Calculated properties

formula; symmetry; functional; result
(NH4)2C2O4·H2O; P2_12_12, no. 18; r2SCAN+rVV10; ΔEf -0.87 eV/atom
RbNaNiP2; Cmcm; r2SCAN+SOC; r2SCAN gap with SOC 0.79 eV